Simulation summary

[r²SCAN] Co3Cu3Cd2N2 (No. 115), ε_biax = +2.4% in the (001) plane, all other strains zero (remark: doubtful): energy difference ΔE with respect to the unstrained lattice = 15.50 meV per atom, mean in-plane stress (negative in compression) = 8.409 GPa
[PET-OMAD-S (machine-learned potential)] Zr2MoRu3Si3 (Amm2), +1.5% biaxial strain in the (001) plane: energy difference ΔE with respect to the unstrained lattice = 6.455 meV per atom, mean in-plane stress (negative in compression) = 4.719 GPa
[CHGNet 0.3.0 (machine-learned potential)] KCuZrS3 (Cmcm), -1% biaxial strain in the (100) plane: energy difference ΔE with respect to the unstrained lattice = 0.872 meV per atom, mean in-plane stress (negative in compression) = -0.653 GPa
[r2SCAN+rVV10] ordered AlSe0.5S0.5 (No. 160), ε_biax = +2.4% in the (0001) plane, all other strains zero: energy difference ΔE with respect to the unstrained lattice = 11.05 meV per atom, mean in-plane stress (negative in compression) = 3.083 GPa
[MACE-MPA-0 (machine-learned potential)] Mo3Fe3Sn2 (No. 38), +1.2% [001] uniaxial strain: energy difference ΔE with respect to the unstrained lattice = 0.615 meV per atom, stress along the uniaxial loading direction (positive for tension) = 1.087 GPa
[PET-OMAD-S (machine-learned potential)] ordered In0.25Ga0.75N (No. 6), under uniaxial strain of +2% in the [010] direction, other dimensions fixed: energy difference ΔE with respect to the unstrained lattice = 4.244 meV per atom, stress along the uniaxial loading direction (positive for tension) = 5.381 GPa
[MACE-MPA-0 (machine-learned potential)] HfTiO4 (P2/c), -1% uniaxial strain along [001]: energy difference ΔE with respect to the unstrained lattice = 0.831 meV per atom, stress along the uniaxial loading direction (positive for tension) = -2.371 GPa
[PBE+SOC] Pb3Ge13 (No. 156), +2.25% [1-100]/[0001] shear strain (remark: doubtful: it includes the strain energy of another functional's geometry): energy difference ΔE with respect to the unstrained lattice = 0.967 meV per atom